fluorinated monoclinic HfO<sub>2</sub>(-111) surface (18.3 F/nm²), intact adsorbed acetone, coverage 0.76 per nm² by r2SCAN on r2SCAN+rVV10 geometries (remark: the surface is metastable, as it has a lower form; a bond of the surface opens) => vacuum level (VL) shift due to the adsorbate, referenced to the adsorbate-free surface -1.03 eV
TiSi (Pnma, #62), interstitial beryllium atom (Be<sub>i</sub>) by r2SCAN (remark: not checked against measurements) => dissolution energy of Be, referenced to bulk Be 2.04 eV
insertion reaction IrCl(CO)<sub>3</sub> + SiF<sub>2</sub> → Ir(SiClF<sub>2</sub>)(CO)<sub>3</sub> in the gas phase by ωB97X-D3(BJ) => Hirshfeld charge on Ir in the product -0.09 e, Hirshfeld charge on Si in the product 0.34 e
decomposition of surface-bound HCOOH to surface-bound HCOO and H on Mo(110) with 1.7 coadsorbed C<sub>6</sub>H<sub>6</sub> per nm², 1.75 nm² cell by rev-vdW-DF2 (remark: this method missed its lab check on clean surfaces' barriers; the clean surface's cell may differ in width) => transition-state energy relative to that on the clean surface, both referenced to the gas phase -0.08 eV
ferroelectric orthorhombic Hf<sub>0.5</sub>Zr<sub>0.5</sub>O<sub>2</sub> (space group Pca21) with 3.12% of the anion sites occupied by N and 3.12% by F, stress-free, one quasi-random Hf16Zr16O60N2F2 cell, uniform polarization reversal with oxygen crossing the cation planes, through Pbcm by HSE06 on r2SCAN+rVV10 geometries => calculated VBM–CBM gap (at the transition state) 5.06 eV
clean Si(100)-p(2×2) buckled-dimer surface after addition of 1.7 HBr per nm², recoil ejection of SiBr from the surface, kick along the outward normal to the group SiBr as a whole, which has 3 Si-Si bonds to the surface and whose Si lies 2.08 Å below the highest atom, 1.18 nm² cell at 0 K, one trajectory after a recoil of 18.89 eV by r2SCAN molecular dynamics => net restoring force F acting on the recoiling SiBr at 9.06 fs 3.36 eV/Å, net restoring force F acting on the recoiling SiBr at 18.48 fs 4.48 eV/Å, net restoring force F acting on the recoiling SiBr at 28.14 fs 3.77 eV/Å, net restoring force F acting on the recoiling SiBr at 38.13 fs 2.01 eV/Å, net restoring force F acting on the recoiling SiBr at 50.23 fs 1.77 eV/Å, net restoring force F acting on the recoiling SiBr at 61.07 fs 1.81 eV/Å
reaction Pt(CH3)2(CO)2* → Pt(CH3)(CO)2* + CH3* on Si-terminated PtSi(011) (axes b < a < c) precovered with 3.8 N(CH3)2 per nm², 1.58 nm² cell by harmonic transition-state theory on r2SCAN+rVV10//rev-vdW-DF2 (remark: the same calculation in rev-vdW-DF2 missed its lab check on clean surfaces' barriers; may be too fast, as any rise to the separated fragments isn't counted) => 200 °C forward rate constant, log10(k/s⁻¹) 8.3, 300 °C forward rate constant, log10(k/s⁻¹) 9.1, 400 °C forward rate constant, log10(k/s⁻¹) 9.7, log10 of the reactive sticking coefficient at 300 °C, neglecting site blocking by the layer -0.5
amorphous Si<sub>3</sub>N<sub>4</sub> surface with 4.3 F/nm² and 4.3 NH/nm², etch step (*N)2(*NH)SiF + HF(g) + NH3(g) → (*N)2SiF2···*NH2 + NH3(g) (HF adding across the Si-N back bond (to *NH), with NH3 as the proton's relay), at the Si that starts bonded to F at 1.59, N at 1.69, N at 1.80 and N at 1.84 Å, 1.16 nm² cell by transition-state theory on rev-vdW-DF2//r2SCAN+rVV10 (remark: r2SCAN+rVV10 missed its lab check on barriers; its edge-sharing tetrahedra may be unusually reactive; one patch of a glass that a learned potential made; one site of one small amorphous model; other bonds change too; the surface is metastable, as it has a lower form) => log10(k/s⁻¹) for barrier crossing from the adsorbed state at 25 °C 3.6, log10(k/s⁻¹) for barrier crossing from the adsorbed state at 250 °C 7.4, log10(k/s⁻¹) for barrier crossing from the adsorbed state at 600 °C 9.4
hydroxylated α-cristobalite SiO<sub>2</sub>(101) (single silanols, 4.9 OH/nm²), band of the O-O stretch of OH bonded to Hf and O (one mode per cell) at the reacting site after the step O-HfCl3* + H2O2 → O-HfCl2(OOH)* + HCl (earlier: HfCl4 binds at O-H and loses Cl as HCl), 1.6 nm² cell by rev-vdW-DF2 (remark: not checked against measurements; the product may have lower forms) => surface-normal component of the infrared intensity per cell 0.6 km/mol
amorphous In-Zn mixed oxide with a molar In-to-Zn ratio of 2:1, In atom (bonded to 5 O at 2.04 to 2.15 Å), defect-free, quenched sample 8 by r2SCAN with semicore states (remark: such values missed their lab check, which had only other elements; a learned potential made the glass) => ¹¹⁵In nuclear quadrupole coupling constant (C_Q) 262 MHz
clean α-Al<sub>2</sub>O<sub>3</sub>(0001), Cl atom (bonded to Nb; Cl-Nb 2.37 Å) of intact adsorbed NbCl5, coverage 0.73 per nm² by HSE06 ΔSCF on r2SCAN+rVV10 geometries (remark: its lab check passed, but had no case like this; at best metastable, as a reacted form is lower; less sure, as electrons probably drifted into a level that the hole pulls down) => Cl 2p3/2 binding energy (referenced to the vacuum level of the adsorbate-free surface, calibrated to one measured line) 203.42 eV
gaseous Ta(CH3)3ClI by ωB97X-D3(BJ) => dipole moment 0.22 D